We ran transition-state theory on HSE06-D3(BJ)//r²SCAN+rVV10 on the reaction O-Ta(NMe2)4* + H2O2 → O-Ta(NMe2)3(OOH)* + HNMe2 (co-reactant's ligand exchange; following O-H* + Ta(NMe2)5 → O-Ta(NMe2)4* + HNMe2; the grafted Ta is bonded to one O of the surface) on α-cristobalite SiO2(101) surface with 4.9 single silanol groups/nm² (cell area 1.63 nm²) (remark: r2SCAN+rVV10 missed its lab check on barriers; a lower path may exist) and found that its base-10 logarithm of the forward reaction rate constant (s⁻¹) from the adsorbed complex at 300 °C is 9.3 and its base-10 logarithm of the forward reaction rate constant (s⁻¹) from the adsorbed complex at 400 °C is 9.8.
We ran transition-state theory on HSE06-D3(BJ)//r²SCAN+rVV10 with a ωB97M-V cluster correction on the etch step (*Ge)GeH2(OH) → *GeH + GeH(OH)(g) (GeH(OH) leaving) on H-terminated Ge(111) (one H per surface Ge atom) (cell area 1.25 nm²) (remark: r2SCAN+rVV10 missed its lab check on barriers) and found that its lg(k/s⁻¹) for surmounting the energy barrier at 25 °C is -17.3, its lg(k/s⁻¹) for surmounting the energy barrier at 250 °C is -3.8 and its lg(k/s⁻¹) for surmounting the energy barrier at 600 °C is 3.5.
When the reaction SiH2CH3* + H* → SiH2* + CH4(g) (elimination from an adsorbed fragment; the group's CH3 leaves with the other site's H) at two neighbouring rebonded atoms at a step's foot (Si-SiH2CH3 and Si-H) on otherwise hydrogen-covered silicon (001)-(2×1) surface with SB steps in the rebonded configuration (4.73 nm² supercell) is calculated with transition-state theory on r²SCAN+rVV10 (remark: not checked against measurements), the log10 of the rate constant in s⁻¹ from the start of the path at 400 °C is -8.9, the log10 of the rate constant in s⁻¹ from the start of the path at 600 °C is -3.9, the log10 of the rate constant in s⁻¹ from the start of the path at 800 °C is -0.7 and the log10 of the rate constant in s⁻¹ from the start of the path at 1000 °C is 1.4.
We ran transition-state theory on HSE06-D3(BJ)//r²SCAN+rVV10 with a ωB97M-V cluster correction on the reaction N-H* + Al(OMe)3 → N-Al(OMe)2* + MeOH (first ligand exchange) on β-Si3N4(0001) surface with 6.0 NH2/nm² and 6.0 NH/nm² (cell area 1.50 nm²) (remark: r2SCAN+rVV10 missed its lab check on barriers; a higher saddle may lie on the way; a lower path may exist) and found that its base-10 logarithm of the forward reaction rate constant (s⁻¹) from the adsorbed complex at 100 °C is -9.7, its base-10 logarithm of the forward reaction rate constant (s⁻¹) from the adsorbed complex at 200 °C is -5.3, its base-10 logarithm of the forward reaction rate constant (s⁻¹) from the adsorbed complex at 300 °C is -2.5 and its base-10 logarithm of the forward reaction rate constant (s⁻¹) from the adsorbed complex at 400 °C is -0.5.
When the reaction F* + H* → HF(g) (recombinative desorption) at facing atoms of two dimer rows (Ge-F and Ge-H) on 2×1-reconstructed Si(001) with all other surface sites terminated by H (cell area 2.36 nm²) is calculated with transition-state theory on rev-vdW-DF2//r²SCAN+rVV10 (remark: r2SCAN+rVV10 missed its lab check on barriers; a state with two lone dangling bonds may have a lower, spin-polarized form), the barrier-crossing rate constant at 400 °C expressed as log10(k/s⁻¹) is 0.3, the barrier-crossing rate constant at 600 °C expressed as log10(k/s⁻¹) is 3.3, the barrier-crossing rate constant at 800 °C expressed as log10(k/s⁻¹) is 5.2 and the barrier-crossing rate constant at 1000 °C expressed as log10(k/s⁻¹) is 6.5.